Task: estimate the r2SCAN+rVV10 result for C2/m Ta2Te3(20-1) on R3m Sb2TeSe2(0001).
Answer: shortest distance across the interface 3.51 Å

Q: What does r2SCAN+rVV10 give for CoSi2(111) on top of Ta2O5(110)?
A: The shortest distance across the interface is 1.72 Å and the interface dipole potential step ΔV is 1.13 eV.